Calculated properties

Crystal, Symmetry, Case, Method, Remark, on-site IFC of Zn (softest axis) [eV/Å²], on-site IFC of Zn (intermediate axis) [eV/Å²], on-site IFC of Zn (stiffest axis) [eV/Å²]
C, Fd-3m, "interstitial Zn, neutral", DFT-HSE06, "from a small supercell, whose images affect the defect strongly", 32.8, 34.7, 55.7